We ran optB88-vdW on the (001) surface of Al2Si2O7 (space group C2/c) (4.4 Å film) and found that its electron affinity is 2.69 eV. We ran PET-OMat-S (machine-learned potential) on Pb substituting for Bi (site 2 of 2) in a sheet of Bi2InSbS2Te4 (1 in 4) and found that its energy of substitution is 0.05 eV. When the rhombohedral CuNbO3 (11-20) surface (space group #167) (t_film = 10.3 Å) is calculated with GGA-PBE, the electron affinity is 4.75 eV. Experiment gives SiO2 (amorphous) an ionisation energy of 9.4 eV. When the (0001) facet of quartz (SiO2) (space group #154) (t_film = 9.1 Å) is calculated with PW91, the E_vac − E_VBM is 8.16 eV. We ran PBE+D3(BJ) on a two-dimensional crystal of 3R-MoSSe (3 layers thick) (remark: doubtful) and found that its E_vac − E_VBM is 5.77 eV. When a two-dimensional crystal of monoclinic TiVP2Te6 (space group #5) (thickness 1 layer) is calculated with rVV10, the calculated band gap is 0.00 eV. We ran GGA-PBEsol on a S_N center (site 4 of 4) in alpha-Si3N4 (1 of 16 replaced) and found that its cell parameter a is 7.851 Å, its lattice parameter c is 5.674 Å, its average distance from the impurity site to the 3 nearest atoms is 2.173 Å and its change in cell volume per atom is 2.666 %. We ran r²SCAN on an Au_Fe center in hexagonal BaFe2Al9 (space group #191) (x_Au = 16.7%) and found that its mean density of states in a window of roughly ±0.4 eV centred on EF is 0.409 states/eV per atom. We ran optB88-vdW on a S_N center (next to 2 Hf, 1 Ti and 3 Zr) in monoclinic HfZr2TiN4 (space group #10) (1 of 16 replaced) and found that its mean density of states in a window of roughly ±0.4 eV centred on EF is 0.362 states/eV per atom. When monoclinic Bi4S4BrCl3 (space group #6) is calculated with PET-MAD-S 1.6+D3(BJ) (machine-learned potential), the Hill-averaged shear modulus GH is 12.05 GPa, the VRH-averaged elastic modulus E is 31.13 GPa, the largest normal-mode wavenumber at the simulation cell's Brillouin-zone center is 299.8 cm-1, the excess enthalpy over a mechanical mixture of Pnma BiSBr and Pnma BiSCl is 1.391 meV per atom and the Poisson's ratio (Hill) is 0.292. We ran GGA-PBEsol on a (100)-oriented film of ZnO (roughly 11 Å in thickness, outermost Zn sites occupied by Cu) and found that its average nearest-neighbor distance is 1.894 Å, its height difference Δz between the highest and lowest atoms is 8.688 Å and its nearest-neighbor distance between a substituted site and the rest of the film is 1.834 Å. We ran MACE-MPA-0 (machine-learned potential) on the (110) surface of TaTiC2 (space group P4/mmm) (6.6 Å film) and found that its surface energy σ is 2.10 J m-2. We ran PBE0 on Hf4Zr2Ni3Pt3Ge6 (space group Pmm2) and found that its calculated band gap is 1.32 eV. In the lab, the (110) surface of AlSb (F-43m) shows an ionisation energy of 5.22 eV (single crystal, (110) face, 2e+17 carriers per cm³, 300 K, p-type, photoemission threshold). We ran RPBE on the AlSb (110) surface (t_film = 4.4 Å) and found that its E_vac − E_VBM is 5.08 eV. When the orthorhombic Sr2HfO4 (010) surface (space group #55) (t_film = 15.5 Å) is calculated with PBE0@PBE, the E_vac − E_VBM is 5.91 eV. When monoclinic Al6SbP2As3 (space group #8) is calculated with MACE-MPA-0 (machine-learned potential), the heat of formation is -0.46 eV/atom. We ran GGA-PBEsol on the rhombohedral B2NP (11-20) surface (space group #160) (t_film = 5.8 Å) and found that its surface energy σ is 0.21 J m-2. Experiment gives TiO2 (phase not stated) an electron affinity of 4.1 eV. When the trigonal TiO2 (10-11) surface (space group #152) (t_film = 3.9 Å) is calculated with WC, the electron affinity is 4.77 eV. We ran PBE0@PBE on the trigonal Ga2AlP2As (11-20) surface (space group #156) (t_film = 9.8 Å) and found that its electron affinity is 3.94 eV. When a Te_Se center in tetragonal ordered MgS0.5Se0.5 (space group #115) (1 of 8 replaced) is calculated with revTPSS, the calculated largest eigenvalue gap in the neighborhood of the Fermi level is 2.665 eV and the calculated energy separation between the highest filled and lowest empty states is 2.665 eV. We ran GGA-PBE on a Cr_Au^{×} center in rhombohedral AuCrO2 (space group #166) (28-site supercell) and found that its cell spin magnetic moment is 26 μ_B and its largest atomic spin magnetic moment is 3.776 μ_B. We ran r²SCAN on an Al_Ge center (10-fold site) in orthorhombic MoGeSi (space group #31) (x_Al = 25%) and found that its mean density of states in a window of roughly ±0.4 eV centred on EF is 0.234 states/eV per atom. We ran r²SCAN on Zn substituting for In (site 2 of 6) in In6N5P (space group P3m1) (1 in 24) and found that its mean density of states in a window of roughly ±0.4 eV centred on EF is 0.057 states/eV per atom. When an As_Sb center (site 1 of 3) in trigonal BiSbTe2 (space group #156) (1 of 9 replaced) is calculated with PBE+D3(BJ), the cell parameter a is 4.279 Å, the lattice parameter c is 24.67 Å, the average distance from the impurity site to the 3 nearest atoms is 2.816 Å and the change in cell volume per atom is -0.817 %.